an O vacancy with added H near the interface of amorphous Al2O3 on bixbyite In2O3(001), 2.4 Å into the bixbyite In2O3 from interface 1 by HSE06 hybrid DFT (remark: one site in one model; the passivant doesn't stay bonded at the defect; its depth differs with its charge; not checked against measurements) -> passivation reaction energy (negative if exothermic) exchanging atoms with H2 molecules (Fermi level at mid-gap of bixbyite In2O3) -1.48 eV
amorphous indium gallium zinc oxide with an atomic ratio of In:Ga:Zn = 1:1:2, O atom (bonded to 1 In, 1 Ga and 1 Zn at 1.83 to 2.11 Å), undefected host, quenched structure no. 3 by LAK on r2SCAN geometries (remark: such values missed their lab check; a learned potential made the glass) -> quadrupole coupling C_Q of ¹⁷O -2.20 MHz
amorphous In-Ga-Zn oxide (In:Ga:Zn = 1:3:6), Zn atom (bonded to 4 O; 3.75 Å from the defect) at an O vacancy (charge +2; the missing O was bonded to 1 In and 2 Zn; nearest metals In at 2.3 Å, Zn at 2.6 Å, Zn at 2.9 Å, Zn at 2.9 Å and Zn at 3.1 Å) by HSE06 on r2SCAN geometries (remark: such values missed their lab check; a learned potential made the glass) -> quadrupole coupling C_Q of ⁶⁷Zn 17.5 MHz
β-Si3N4 (space group P63/m), Cd on Si's site by HSE06 hybrid DFT -> distance from the Cd atom to its nearest neighbour, N (charge -1) 2.04 Å, displacement of the Cd atom from the lattice site (charge -1) 0.15 Å, distance from the Cd atom to its nearest neighbour, N (charge -2) 2.06 Å, displacement of the Cd atom from the lattice site (charge -2) 0.11 Å